DFT results

At the r2SCAN on r2SCAN+rVV10 geometries level, a C atom (bonded to 3 H and C; C-C 1.48 Å) of intact adsorbed acetylacetone (enol) on aminated (001)-oriented monoclinic HfO2 with surface densities of 3.8 nm⁻² for bridging NH2 and 3.8 nm⁻² for bridging OH (at a coverage of 0.95/nm²) (remark: the surface is metastable, as it has a lower form; at best metastable, as a reacted form is lower) shows a Bader charge on C in the ground state of 0.07 e, a Bader charge on C in the core-hole state, including the charge of the hole of -1.10 e and a ΔN_Bader of the adsorbate (core-hole state minus ground state, overestimates charge transfer) of 0.09.